Calculated properties

- amorphous InGaZnO4, In atom (bonded to 5 O; to 6 O without the defect; 2.49 Å from the defect) at an O vacancy holding two H (charge 0; as two H on metals; the missing O was bonded to 1 In, 1 Ga and 1 Zn; nearest metals Ga at 1.9 Å, Zn at 2.3 Å, In at 2.5 Å, Ga at 2.8 Å and Ga at 3.1 Å): r2SCAN (remark: not checked against measurements; a learned potential made the glass; includes a lasting rearrangement of the glass; with the core hole its sign may differ) initial-state contribution to the In 1s binding energy shift from the average over In atoms in the defect-free film 0.41 eV, ΔE_B(In 1s, initial state) with respect to the same site in the defect-free cell 0.37 eV